Calculated properties

Within DFT (r2SCAN), chalcopyrite CuAlSe2 [I-42d] (+0.75% uniaxial strain along [110]) (remark: without LO-TO splitting) is found to have a maximum zone-center phonon frequency (no LO-TO splitting) of 365 1/cm.
InGaAlN$_{3}$ [P6$_{3}$mc, hexagonal] was studied in PET-OMat-S (machine-learned potential), where its V/N equals 12.8 Å³/atom.
Zn$_{4}$SeS$_{2}$Te [Cm, monoclinic] (uniaxial strain ε = +2.4% along [100]) was studied in hybrid DFT (HSE06), where its length of lattice vector a equals 15.24 angstrom, its length of lattice vector b equals 3.992 angstrom, its lattice parameter c equals 6.953 angstrom, its mass density equals 4.773 g/cm^3, its average nearest-neighbor distance equals 2.417 angstrom and its distance from selenium to the closest atom in its first coordination shell equals 2.457 angstrom.
NaCd$_{2}$AlS$_{4}$ [I-42m, tetragonal] (in the unit cell of AgCd$_{2}$AlS$_{4}$) was studied in DFT (r2SCAN), where its min. optical phonon freq. at Γ (imag. as negative) equals 61.99 1/cm, its average high-frequency dielectric constant equals 4.523, its directionally averaged long-wavelength refractive index equals 2.127 and its birefringence n$_{∥}$ − n$_{⊥}$ relative to the optic axis equals 0.017.
Within hybrid DFT (HSE06), HfRuCu$_{4}$ [F-43m, cubic] (remark: doubtful: it includes the strain energy of another functional's geometry) is found to have a formation energy of -0.07 eV per atom.
LaNbS$_{4}$ [I4$_{1}$/a, tetragonal] was studied in r²SCAN+D3(BJ)-ATM (remark: doubtful: it includes the strain energy of another functional's geometry), where its formation energy equals -1.65 eV per atom.
MgFe$_{2}$SiP [I4mm, tetragonal] (in the unit cell of CdFe$_{2}$SiP) was studied in DFT (PBEsol), where its DOS near E$_{F}$ (about ±0.2 eV) equals 0.712 states/eV per atom.
Within hybrid DFT (HSE06), PbTa$_{2}$O$_{6}$ [P4/mmm, tetragonal] (uniaxial strain ε = +2.25% along [001]) is found to have a theoretical energy band gap of 3.09 eV.